Simulation summary

HISS predicts that SrCaIrAuIn4 in P1 (remark: doubtful: it includes the strain energy of another functional's geometry) has an energy of mixing from Sr2IrAuIn4 and Ca2IrAuIn4 in the Amm2 structure of 4.367 meV/atom.